crystal & symmetry & system & method & result & lab value \\
\hline
rhombohedral Bi & - & treated as non-magnetic & r²SCAN+rVV10 & mass per unit volume 9.77 g/cm3; cohesive energy 2.55 eV atom⁻¹; N(E$_{F}$) 0.075 per eV per atom & Bi (A7, R-3m): density = 9.8 g/cm³ (293 K); Bi (R-3m): cohesive energy = 2.18 eV per atom (0 K) \\
LiPd6Pt & Fm-3m & - & r2SCAN & mass per unit volume 11.93 g/cm3; energy above the convex hull of competing phases -7 meV per atom; cohesive energy 4.17 eV atom⁻¹; N(E$_{F}$) 1.29 per eV per atom & - \\
Cu$_{2}$ZnSiSe$_{2}$S$_{2}$ & C2 & - & r²SCAN+rVV10 & mass per unit volume 4.79 g/cm3; energy above the convex hull of competing phases 9 meV per atom; cohesive energy 3.85 eV atom⁻¹ & - \\
Y5Pt3 & C2/c & - & r2SCAN & mass per unit volume 8.83 g/cm3; energy above the convex hull of competing phases 33 meV per atom; cohesive energy 5.76 eV atom⁻¹; N(E$_{F}$) 0.86 per eV per atom & - \\
Sr3Pd4Sb4 & Immm & - & r2SCAN & mass per unit volume 6.94 g/cm3; energy above the convex hull of competing phases -1 meV per atom; cohesive energy 3.84 eV atom⁻¹; N(E$_{F}$) 0.41 per eV per atom & - \\
Nd$_{3}$AgSiS$_{7}$ & P6$_{3}$ & - & r²SCAN+rVV10 & mass per unit volume 5.02 g/cm3; energy above the convex hull of competing phases -37 meV per atom & - \\
Sc3Ge7 & Cmmm & - & r2SCAN & mass per unit volume 5.89 g/cm3; energy above the convex hull of competing phases 82 meV per atom; cohesive energy 4.37 eV atom⁻¹; N(E$_{F}$) 0.32 per eV per atom & - \\
Pt$_{11}$SeS$_{24}$ & R$\bar{3}$ & treated as non-magnetic & rev-vdW-DF2 & mass per unit volume 7.47 g/cm3 & - \\
Cd$_{2}$InBi$_{5}$ & Cm & - & r²SCAN+rVV10 & mass per unit volume 9.72 g/cm3; energy above the convex hull of competing phases 105 meV per atom; cohesive energy 2.16 eV atom⁻¹; N(E$_{F}$) 0.40 per eV per atom & - \\
hexagonal BiPO4 & P3121 & - & r2SCAN & mass per unit volume 5.51 g/cm3; energy above the convex hull of competing phases 10 meV per atom; cohesive energy 4.92 eV atom⁻¹ & density = 5.534 g/cm³ (ximengite, X-ray) \\
LaPd$_{3}$Se$_{4}$ & Pm$\bar{3}$n & - & r2SCAN & mass per unit volume 7.25 g/cm3; energy above the convex hull of competing phases -10 meV per atom; cohesive energy 4.29 eV atom⁻¹; N(E$_{F}$) 0.41 per eV per atom & - \\
YIn(BO$_{3}$)$_{2}$ & R$\bar{3}$ & - & r²SCAN+rVV10 & mass per unit volume 4.81 g/cm3; energy above the convex hull of competing phases 16 meV per atom; cohesive energy 6.50 eV atom⁻¹ & - \\
K$_{2}$HgGeTe$_{4}$ & I$\bar{4}$2m & - & r2SCAN & mass per unit volume 5.25 g/cm3; energy above the convex hull of competing phases -10 meV per atom; cohesive energy 2.53 eV atom⁻¹ & - \\
SrWO$_{4}$ & P4/nbm & - & r²SCAN+rVV10 & mass per unit volume 6.50 g/cm3; energy above the convex hull of competing phases 44 meV per atom; cohesive energy 6.50 eV atom⁻¹ & SrWO4 (scheelite, I41/a): density = 6.354 g/cm³ \\
Mn$_{4}$FeGa & Cmmm & - & r2SCAN & mass per unit volume 7.23 g/cm3; energy above the convex hull of competing phases 2 meV per atom; cohesive energy 3.52 eV atom⁻¹; N(E$_{F}$) 0.29 per eV per atom & - \\
Sr$_{8}$Bi$_{11}$TaO$_{38}$ & P2 & - & r2SCAN & mass per unit volume 6.89 g/cm3; energy above the convex hull of competing phases 73 meV per atom; cohesive energy 4.40 eV atom⁻¹ & - \\
Cu$_{3}$Ag & P4/nmm & - & BEEF-vdW & mass per unit volume 8.87 g/cm3; energy above the convex hull of competing phases 51 meV per atom; N(E$_{F}$) 0.31 per eV per atom & - \\
BiZrO4 & P-1 & - & r2SCAN & mass per unit volume 7.60 g/cm3; energy above the convex hull of competing phases 44 meV per atom; cohesive energy 5.60 eV atom⁻¹ & - \\
FeZn$_{2}$ & Cmcm & - & r2SCAN & mass per unit volume 7.90 g/cm3; energy above the convex hull of competing phases 6 meV per atom; cohesive energy 2.55 eV atom⁻¹; N(E$_{F}$) 0.31 per eV per atom & - \\
Cu$_{5}$Sn$_{7}$ & I4mm & - & r2SCAN & mass per unit volume 7.83 g/cm3; energy above the convex hull of competing phases 154 meV per atom; cohesive energy 3.37 eV atom⁻¹; N(E$_{F}$) 0.33 per eV per atom & - \\
ordered Sc$_{0.5}$In$_{0.5}$N & Pmma & - & r2SCAN & mass per unit volume 5.55 g/cm3; energy above the convex hull of competing phases 144 meV per atom; cohesive energy 5.00 eV atom⁻¹ & - \\
Ag$_{2}$InAlSe$_{4}$ & I$\bar{4}$ & - & r2SCAN & mass per unit volume 5.31 g/cm3; energy above the convex hull of competing phases 1 meV per atom; cohesive energy 3.37 eV atom⁻¹ & - \\
Mg$_{2}$Cd$_{2}$Te$_{3}$Se & P$\bar{4}$m2 & - & r²SCAN+rVV10 & mass per unit volume 4.77 g/cm3; energy above the convex hull of competing phases 22 meV per atom; cohesive energy 2.92 eV atom⁻¹ & - \\
LiHfGe & I4/mmm & - & r2SCAN & mass per unit volume 8.28 g/cm3; energy above the convex hull of competing phases 22 meV per atom; cohesive energy 4.51 eV atom⁻¹; N(E$_{F}$) 0.33 per eV per atom & - \\
Ce2Nd2O7 & Fd-3m & - & HSE06 & mass per unit volume 6.73 g/cm3; energy above the convex hull of competing phases 51 meV per atom & - \\
Pt$_{11}$TiS$_{24}$ & R$\bar{3}$ & - & rev-vdW-DF2 & mass per unit volume 7.34 g/cm3; energy above the convex hull of competing phases 22 meV per atom & - \\
Li$_{4}$Cr$_{3}$Ti$_{3}$V$_{2}$O$_{16}$ & P1 & - & r2SCAN & mass per unit volume 4.00 g/cm3; energy above the convex hull of competing phases 6 meV per atom; cohesive energy 5.82 eV atom⁻¹ & - \\
HfZrZnN & Cmcm & - & r2SCAN & mass per unit volume 9.48 g/cm3; energy above the convex hull of competing phases 72 meV per atom; cohesive energy 5.70 eV atom⁻¹; N(E$_{F}$) 0.42 per eV per atom & - \\
LiGaSe2 & Pna21 & - & r2SCAN & mass per unit volume 4.15 g/cm3; energy above the convex hull of competing phases -81 meV per atom; cohesive energy 3.42 eV atom⁻¹ & density = 4.24 g/cm³ (single crystal, calculated from X-ray cell) \\
SrCaCrNbO$_{6}$ & Pc & - & r²SCAN+U & mass per unit volume 5.15 g/cm3; energy above the convex hull of competing phases 13 meV per atom & - \\
Li$_{5}$Pd$_{3}$ & Cmmm & - & r2SCAN & mass per unit volume 5.45 g/cm3; energy above the convex hull of competing phases 20 meV per atom; cohesive energy 2.87 eV atom⁻¹; N(E$_{F}$) 0.22 per eV per atom & - \\
Ba2S3 & I41md & - & r²SCAN+rVV10 & mass per unit volume 4.33 g/cm3; energy above the convex hull of competing phases 39 meV per atom; cohesive energy 4.69 eV atom⁻¹ & density = 4.13 g/cm³ (single crystal, X-ray density, X-ray diffraction) \\